Simulation summary

DFT-r2SCAN gives a dilute B solute in Ti2PtN in Cmcm an enthalpy of solution of B substituting for N of 0.23 eV, a ΔH_sol(B on N site) at saturation of 1.43 eV and a volume change per B atom substituting for N of 4.3 Å³.
DFT-r2SCAN gives a single boron impurity atom in Ta2GaN in P6_3/mmc, #194 an enthalpy of solution of B substituting for N of -1.33 eV, a ΔH_sol(B on N site) at saturation of 0.10 eV and a volume change per B atom substituting for N of 3.7 Å³.